Computed values

formula & symmetry & case & method & calculated largest gap near EF [eV] & calculated ε(lowest unoccupied) − ε(highest occupied) [eV] & total spin magnetic moment of the cell [Bohr magnetons] & largest local magnetic moment (spin contribution) [Bohr magnetons] & maximum on-site orbital magnetic moment (absolute value) [Bohr magnetons] \\
\hline
Cs3RbBr4 & I4/mmm & neutral Br interstitial, 32-atom cell & HSE06+SOC & 2.769 & 1.508 & 0.992 & 0.399 & 0.036 \\